Calculated properties

| formula | space group | theory | result |
|---|---|---|---|
| HfP2 | Pnma | r2SCAN | integrated solar absorptance A_sol of an optically flat surface 51 %; localised surface plasmon Q factor (−ε1/ε2) for 450 nm light 0.00; reflectivity at 450 nm 50 %; difference in reflectivity between polarization directions at a wavelength of 450 nm 2 points |
| PbBa2TlO6 | R-3 | r2SCAN | integrated solar absorptance A_sol of an optically flat surface 71 %; daylight transmittance at a film thickness of 200 nm 3 % |
| Pd2SrSi2 | P4/nmm | r2SCAN | integrated solar absorptance A_sol of an optically flat surface 31 %; localised surface plasmon Q factor (−ε1/ε2) for 633 nm light 1.22; reflectivity at 633 nm 73 %; daylight transmittance at a film thickness of 10 nm 43 %; difference in reflectivity between polarization directions at a wavelength of 633 nm 3 points; mean interband contribution to Im ε between 800 and 2500 nm 37.4 |
| GaMgLi | P-62m | r2SCAN | integrated solar absorptance A_sol of an optically flat surface 31 %; localised surface plasmon Q factor (−ε1/ε2) for 300 nm light 1.75; reflectivity at 300 nm 74 %; daylight transmittance at a film thickness of 10 nm 18 %; difference in reflectivity between polarization directions at a wavelength of 300 nm 5 points; intermediate-to-maximum principal plasma frequency ratio 0.70 |
| CaMgHg | Pnma | r2SCAN | integrated solar absorptance A_sol of an optically flat surface 28 %; localised surface plasmon Q factor (−ε1/ε2) for 350 nm light 1.10; reflectivity at 350 nm 59 %; daylight transmittance at a film thickness of 10 nm 32 %; difference in reflectivity between polarization directions at a wavelength of 350 nm 19 points |
| Pt2CaSi | I4/mcm | r2SCAN | integrated solar absorptance A_sol of an optically flat surface 40 %; localised surface plasmon Q factor (−ε1/ε2) for 633 nm light 0.04; reflectivity at 633 nm 54 %; daylight transmittance at a film thickness of 10 nm 27 % |
| Cu2Y | Imma | r2SCAN | integrated solar absorptance A_sol of an optically flat surface 32 %; localised surface plasmon Q factor (−ε1/ε2) for 555 nm light 0.91; reflectivity at 555 nm 63 %; daylight transmittance at a film thickness of 10 nm 40 %; difference in reflectivity between polarization directions at a wavelength of 555 nm 9 points; intermediate-to-maximum principal plasma frequency ratio 0.74 |
| CaMgIn6 | Fm-3m | r2SCAN | integrated solar absorptance A_sol of an optically flat surface 13 %; localised surface plasmon Q factor (−ε1/ε2) for 633 nm light 2.54; reflectivity at 633 nm 89 %; daylight transmittance at a film thickness of 10 nm 20 %; difference in reflectivity between polarization directions at a wavelength of 633 nm 0 points |